monoclinic NbPdO$_4$ [P2$_1$/c] / DFT-r2SCAN (remark: the magnetic order is undecided) / maximum local magnetic moment 0.07 μB / net magnetization 0.00 T / abs((N_↑ − N_↓)/(N_↑ + N_↓)) at E$_F$ 16 % / energetic preference for ferromagnetism over the lowest-lying alternative ordering 2 meV per magnetic atom
monoclinic Cr$_3$Cs$_2$H$_{10}$ [C2/m] / DFT-r2SCAN (remark: the magnetic order is undecided) / maximum local magnetic moment 2.44 μB / net magnetization 0.22 T / abs((N_↑ − N_↓)/(N_↑ + N_↓)) at E$_F$ 92 % / energetic preference for ferromagnetism over the lowest-lying alternative ordering -62 meV per magnetic atom